* bare Ru(0001), reaction Ti(NMe2)4 → Ti(NMe2)3* + NMe2* (dissociative adsorption), 1.01 nm² cell: rev-vdW-DF2//r2SCAN+rVV10 (remark: not checked against measurements) adsorption energy of the reactant before it reacts (negative values mean binding) -3.02 eV, reaction energy with the separated reactants as the zero of energy, to the product -2.42 eV, energy of the product at the best site found, relative to the separated reactants -3.38 eV
* a-In-Ga-O (cation ratio In:Ga = 1:1), O atom (bonded to 1 In and 2 Ga; 2.99 Å from the defect) at an O vacancy holding one H (charge -1; as H on metal; the missing O was bonded to 1 In and 2 Ga; nearest metals Ga at 1.9 Å, Ga at 2.1 Å, In at 2.2 Å, In at 3.5 Å and Ga at 3.7 Å): LAK on r2SCAN geometries (remark: such values missed their lab check; a learned potential made the glass; metals trap two of the electrons, and in HSE06 such forms are almost never as stable as charge +1) ¹⁷O quadrupolar coupling constant C_Q 4.48 MHz
* gas-phase dissociative ionization e⁻ + ZrCp2Cl2 → ZrCp2Cl⁺ + Cl + 2 e⁻: B2GP-PLYP-D3(BJ)//ωB97X-D3(BJ) (remark: not checked against measurements) minimum energy thermochemically required for the reaction at 0 K 10.50 eV
* the gas-phase dissociative ionization e⁻ + CHBrI → CHI + Br⁺ + 2 e⁻: CCSD(T)//ωB97X-D3(BJ) (remark: not checked against measurements; a ground state's spin is unsure; spin-contaminated) minimum energy thermochemically required for the reaction at 0 K 14.67 eV
* an O vacancy near the interface of amorphous Al2O3 on amorphous In3GaZn2O8, 5.4 Å into the amorphous In3GaZn2O8 from interface 1, at a site bonded to 3 In + 1 Zn, Fermi level at the VBM of amorphous In3GaZn2O8, against O2 molecules: HSE06 hybrid DFT (remark: one site in one model; not converged with the cell's size; not checked against measurements) formation energy of the defect with charge q = 0 3.47 eV
* clean Si(111)-2×2 with adatoms, band of the umbrella of SnH3 bonded to Si (one mode per cell) at the reacting site after the step SnH4(g) → SnH3* + H* (at an adatom and the nearest rest atom (bare Si and bare Si)), cell area 1.5 nm²: rev-vdW-DF2 (remark: not checked against measurements; the product may have lower forms) infrared intensity I⊥ (per cell, field perpendicular to the surface plane) 95 km/mol
* gas-phase dissociation Zn(SiMe3)2⁺ → Zn(SiMe3)⁺ + SiMe3: ωB97M-V//ωB97X-D3(BJ) (remark: not checked against measurements) E_diss at 0 K 1.75 eV
* the transition state of the gas-phase protolysis SiH2Cl2 + HCl → SiHCl3 + H2, singlet path: ωB97X-D3(BJ) incipient H–H bond length 0.93 Å, Mayer bond order (MBO) of the H–H bond being formed 0.43